Computed values

formula & system & method & remark & forward-switching intrinsic Ec, from the steepest gradient of the energy–polarization path [MV/cm] & intrinsic coercive field for backward switching, from the steepest slope of the energy path [MV/cm] \\
\hline
polar orthorhombic HfO2 with Sn substituting for 6.25% of the cations & uniform switching with polar-spacer interchange, (111) film, ε_biax = -2%, one quasirandom Hf30Sn2O64 cell & r²SCAN+rVV10 & this method missed its lab check; another path to the same state is lower; real films switch at far lower fields & 13.1 & 13.1 \\